Calculated properties

| compound | symmetry | functional | remark | enthalpy of mixing ΔH_mix from the C2/m end members CdSbTe2Cl and ZnSbTe2Cl [meV/atom] |
|---|---|---|---|---|
| monoclinic CdZnSb2Te4Cl2 | C2/m | r2SCAN+SOC | doubtful: it includes the strain energy of another functional's geometry | 16.64 |